Calculated properties

compound & symmetry & method & remark & E$_{form}$ [eV atom⁻¹] \\
\hline
Ti2NiB2 & P4/mbm & optB86b-vdW & - & -0.8 \\
Zn$_6$MgS$_6$Se & R3m & PBEsol & - & -0.9 \\
TaNb$_5$ & C2/m & PET-MAD-S 1.6 (machine-learned potential) & - & 0.0 \\
MnFe$_2$S$_4$ & C2/m & r²SCAN & doubtful: it relaxed to a cell whose proportions differ from the given one's by over 8% & -0.6 \\